Compound & Space group & Case & Functional & Result \\
\hline
triclinic Ni$_{2}$Nb$_{4}$S$_{8}$TeSe$_{3}$ & P1 & - & r2SCAN+D3(BJ) & energy of mixing from NiNb2S4Se2 and NiNb2S4Te2 in the C2/m structure 0.508 meV/atom \\
HfZrSSe3 & Cm & sheet, 1 layer & r2SCAN+D3(BJ) & electron affinity 5.18 eV \\